{"formula": "SrPtPb", "sg": "P213", "xc": "WC", "average DOS within approximately ±0.4 eV of the Fermi level [states/eV per atom]": 0.505}
{"formula": "CSe2", "sg": "P42/mnm", "case": "at 4 GPa, started as P41212", "xc": "HSE06", "calculated Eg [eV]": 1.52}
{"formula": "tetragonal Fe-Ni-Cu compound Fe₂Ni₉Cu", "sg": "P4/mmm", "xc": "PET-OMat-S (machine-learned potential)", "VRH shear modulus G [GPa]": 91.67, "Hill Young's modulus EH [GPa]": 235.2, "elastic constant C11 [GPa]": 252.6, "elastic constant C12 [GPa]": 142.8, "elastic constant C13 [GPa]": 145.0, "elastic constant C33 [GPa]": 252.6}
{"formula": "Se2S", "sg": "P1", "case": "-3.6% biaxial strain in the (001) plane", "xc": "r2SCAN+rVV10", "directionally averaged hole effective mass (harmonic mean) [m₀]": 0.737, "strain energy [meV per atom]": 6.481, "average of the two in-plane principal stresses (tension taken as positive) [GPa]": -1.001}